DFT-r2SCAN gives double perovskite Sr₂InTaO₆ a lattice contribution to the thermal conductivity at 300 K, maximized over direction (Boltzmann equation, r2SCAN functional) of 4.23 W/mK. r2SCAN+rVV10 predicts that 4H-tin diselenide (#186) has a lattice contribution to the thermal conductivity at 300 K, maximized over direction (Boltzmann equation, r2SCAN functional) of 9.80 W/mK. DFT-r2SCAN gives cubic Pb₂Lu₂O₇ (#227) a lattice contribution to the thermal conductivity at 300 K, maximized over direction (Boltzmann equation, r2SCAN functional) of 2.72 W/mK. r2SCAN+rVV10 predicts that tetragonal Al₂SiTe (#122) has a lattice contribution to the thermal conductivity at 300 K, maximized over direction (Boltzmann equation, r2SCAN functional) of 16.66 W/mK. DFT-r2SCAN predicts that triclinic Sc₄Ge₃O₁₂ (#2) has a lattice contribution to the thermal conductivity at 300 K, maximized over direction (Boltzmann equation, r2SCAN functional) of 5.23 W/mK. DFT-r2SCAN predicts that monoclinic SrCa₅O₆ (#12) has a lattice contribution to the thermal conductivity at 300 K, maximized over direction (Boltzmann equation, r2SCAN functional) of 9.55 W/mK. DFT-r2SCAN predicts that orthorhombic KGeON (#29) has a lattice contribution to the thermal conductivity at 300 K, maximized over direction (Boltzmann equation, r2SCAN functional) of 6.05 W/mK. DFT-r2SCAN gives Sr2SnO4 (P42/ncm) a lattice contribution to the thermal conductivity at 300 K, maximized over direction (Boltzmann equation, r2SCAN functional) of 2.72 W/mK. DFT-r2SCAN gives triclinic Y₄Zr₃O₁₂ (#1) (temperature: 300) a lattice contribution to the thermal conductivity at 300 K, maximized over direction (Boltzmann equation, r2SCAN functional) of 4.34 W/mK, a κL (avg., isotopically pure, 300 K, r2SCAN-BTE) of 3.58 W/mK, a fractional four-phonon contribution to the inverse lifetime of heat-carrying phonons at 300 K from Boltzmann transport theory at the r2SCAN level of 7.9 %, a phonon mean free path at which the normalized cumulative κL reaches 0.5 (BTE with r2SCAN, T = 300 K) of 37.3 nm, a lattice thermal conductivity along the a axis at 300 K from the Boltzmann transport equation with r2SCAN of 3.23 W/mK and a b-axis lattice thermal conductivity at 300 K from the Boltzmann transport equation with r2SCAN of 4.33 W/mK. r2SCAN+rVV10 predicts that chalcopyrite MgSnP₂ has a lattice contribution to the thermal conductivity at 300 K, maximized over direction (Boltzmann equation, r2SCAN functional) of 20.27 W/mK. DFT-r2SCAN gives rock-salt magnesium selenide a lattice contribution to the thermal conductivity at 300 K, maximized over direction (Boltzmann equation, r2SCAN functional) of 10.65 W/mK. DFT-r2SCAN gives double perovskite Sr₂ScNbO₆ (#14) (temperature: 300) a lattice contribution to the thermal conductivity at 300 K, maximized over direction (Boltzmann equation, r2SCAN functional) of 3.31 W/mK, a κL (avg., isotopically pure, 300 K, r2SCAN-BTE) of 3.19 W/mK, a fractional four-phonon contribution to the inverse lifetime of heat-carrying phonons at 300 K from Boltzmann transport theory at the r2SCAN level of 12.0 %, a phonon mean free path at which the normalized cumulative κL reaches 0.5 (BTE with r2SCAN, T = 300 K) of 13.7 nm, a lattice thermal conductivity along the a axis at 300 K from the Boltzmann transport equation with r2SCAN of 3.06 W/mK and a b-axis lattice thermal conductivity at 300 K from the Boltzmann transport equation with r2SCAN of 3.31 W/mK.